Calculations on LaO8Ta2Y [P2] (uniaxially strained by +0.8% along [001]) with DFT (PBEsol) yield a longest distance from Y to its first shell of neighbours of 2.554 Å and a mean transverse strain of -0.274 %.

With DFT (PBEsol), we obtain for N5Sc3Y2 [C2/m] (uniaxially strained by -3% along [100]) a longest distance from Y to its first shell of neighbours of 2.435 Å and a mean transverse strain of 0.649 %.

Calculations on ordered Y3Sc0.5In0.5N4 [C2/m] (uniaxially strained by +2.25% along [001]) with DFT (PBE) yield a longest distance from Y to its first shell of neighbours of 2.491 Å and a mean transverse strain of -0.466 %.

Calculations on YAl3O6 [C2/m] (-2.4% biaxial strain in the (001) plane) with DFT (r2SCAN) yield a longest distance from Y to its first shell of neighbours of 2.345 Å and a strain normal to the (001) plane of 1.689 %.

With DFT (PBE), we obtain for Al8CaY [Cmmm] (uniaxially strained by +2.4% along [010]) a longest distance from Y to its first shell of neighbours of 3.601 Å and a mean transverse strain of -1.010 %.

With DFT (PBE), we obtain for Nb2O8ScY [P1] (uniaxially strained by -0.5% along [010]) a longest distance from Y to its first shell of neighbours of 2.376 Å and a mean transverse strain of 0.128 %.

With DFT-LDA, we obtain for Y2Ga2AlInN6 [P1] (-1.5% uniaxial strain along [001]) a longest distance from Y to its first shell of neighbours of 2.315 Å and a mean transverse strain of 0.576 %.

Calculations on Y3Ru [Pnma] (-2% biaxial strain in the (001) plane) with DFT (PBEsol) yield a longest distance from Y to its first shell of neighbours of 2.936 Å and a strain normal to the (001) plane of 1.911 %.

Calculations on orthorhombic CrO3Y with DFT (r2SCAN) (remark: not the ground state) yield a longest distance from Y to its first shell of neighbours of 2.656 Å.

Calculations on Ga4N6ScY [Cm] (under biaxial strain of +1.2% in the (001) plane) with DFT (PBE) yield a longest distance from Y to its first shell of neighbours of 2.375 Å and a strain normal to the (001) plane of -1.130 %.

With DFT (PBE), we obtain for N5Sc4Y [C2/m] (under biaxial strain of -1.5% in the (010) plane) a longest distance from Y to its first shell of neighbours of 2.352 Å and a strain normal to the (010) plane of 0.733 %.

Calculations on InN2Y [Cm] (under biaxial strain of +3.6% in the (010) plane) with DFT (PBEsol) yield a longest distance from Y to its first shell of neighbours of 2.540 Å and a strain normal to the (010) plane of -1.897 %.

Calculations on β-O7Si2Y2 [C2/m] (under biaxial strain of +1.6% in the (100) plane) with DFT (PBE) yield a longest distance from Y to its first shell of neighbours of 2.342 Å and a strain normal to the (100) plane of -1.320 %.

Calculations on YSc2Al3N6 [C2/m] (-2% biaxial strain in the (001) plane) with DFT (PBEsol) yield a longest distance from Y to its first shell of neighbours of 2.261 Å and a strain normal to the (001) plane of 0.831 %.

Calculations on AlN5Sc3Y [Imm2] (under biaxial strain of +2.4% in the (010) plane) with DFT (r2SCAN) yield a longest distance from Y to its first shell of neighbours of 2.435 Å and a strain normal to the (010) plane of -1.433 %.

Calculations on Se3Y2 [Pnma] (under biaxial strain of -1% in the (001) plane) with rev-vdW-DF2 yield a longest distance from Y to its first shell of neighbours of 2.958 Å and a strain normal to the (001) plane of 1.071 %.

Calculations on YSc2In3N6 [C2/m] (+1% biaxial strain in the (010) plane) with DFT (PBEsol) yield a longest distance from Y to its first shell of neighbours of 2.409 Å and a strain normal to the (010) plane of -0.531 %.

With DFT (PBE), we obtain for AlN4Sc2Y [C2/m] (under biaxial strain of -2% in the (100) plane) a longest distance from Y to its first shell of neighbours of 2.322 Å and a strain normal to the (100) plane of 0.934 %.

Calculations on C4HfY [Pmmm] (under biaxial strain of +1% in the (001) plane) with DFT (PBEsol) yield a longest distance from Y to its first shell of neighbours of 2.927 Å and a strain normal to the (001) plane of -0.265 %.

Calculations on FeB-type NiY (under 10 GPa pressure) with DFT (PBEsol) yield a longest distance from Y to its first shell of neighbours of 2.779 Å and a change in volume of -9.555 %.

With DFT (PBEsol), we obtain for M'-type O4TaY (under biaxial strain of +1.2% in the (001) plane) a longest distance from Y to its first shell of neighbours of 2.553 Å and a strain normal to the (001) plane of -0.794 %.

With DFT (PBE), we obtain for N3Sc2Y [Immm] (under 8 GPa pressure) a longest distance from Y to its first shell of neighbours of 2.357 Å and a change in volume of -3.989 %.

With DFT (PBE), we obtain for ordered Y2Hf0.5Zr0.5O5 [Amm2] (under biaxial strain of +2.25% in the (100) plane) a longest distance from Y to its first shell of neighbours of 2.450 Å and a strain normal to the (100) plane of -1.422 %.

With DFT (PBE), we obtain for Mn2O4Y [C2/c] (under biaxial strain of +1% in the (001) plane) (remark: not the ground state) a longest distance from Y to its first shell of neighbours of 2.276 Å and a strain normal to the (001) plane of -1.192 %.

With DFT (PBE), we obtain for F3Y [Pnma] (under biaxial strain of +3% in the (001) plane) a longest distance from Y to its first shell of neighbours of 2.410 Å and a strain normal to the (001) plane of -7.395 %.

Calculations on HfO7TiY2 [Cm] (under 10 GPa pressure) with DFT (r2SCAN) yield a longest distance from Y to its first shell of neighbours of 2.594 Å and a change in volume of -6.452 %.

With DFT (PBEsol), we obtain for As4Ga4ScTa2Y [C222] (uniaxially strained by -1% along [100]) a longest distance from Y to its first shell of neighbours of 3.403 Å and a mean transverse strain of 0.140 %.

With DFT (PBEsol), we obtain for YAlO3 [Pnma] a longest distance from Y to its first shell of neighbours of 2.579 Å.

Calculations on YInGa4N6 [Cm] (+2.4% biaxial strain in the (010) plane) with DFT (PBE) yield a longest distance from Y to its first shell of neighbours of 2.338 Å and a strain normal to the (010) plane of -1.808 %.

Calculations on AlGaN3Y [Imm2] (under biaxial strain of +2.4% in the (001) plane) with DFT (PBEsol) yield a longest distance from Y to its first shell of neighbours of 2.352 Å and a strain normal to the (001) plane of -1.059 %.

With DFT (PBEsol), we obtain for In2N5Sc2Y [Cm] (under biaxial strain of -1% in the (001) plane) a longest distance from Y to its first shell of neighbours of 2.385 Å and a strain normal to the (001) plane of 0.788 %.

With DFT (PBEsol), we obtain for monoclinic LiYO2 [P21/c] (-2.4% uniaxial strain along [010]) a longest distance from Y to its first shell of neighbours of 2.332 Å and a mean transverse strain of 0.938 %.